{"formula": "Zr₂TiHfO₈", "sg": "C222", "xc": "MACE-MPA-0 (machine-learned potential)", "V/N [Å³/atom]": 14.0}
{"formula": "Ti₂VZrGe₂Si₆", "sg": "C2", "xc": "PET-OMat-S (machine-learned potential)", "V/N [Å³/atom]": 14.9}